TiO₂ (anatase, 16 f.u.) with Ti partially replaced by 3 Ta and 1 Li, Pmm2 symmetry, lowest in energy of the configurations tested, relaxed at zero stress by r2SCAN+rVV10 (remark: not checked against measurements) -> shortest lattice parameter 3.796 angstrom, intermediate unit-cell length 3.823 angstrom, length of the longest cell axis 9.577 angstrom, V/Z 34.74 Å³, maximum displacement from an ideal lattice site 0.25 angstrom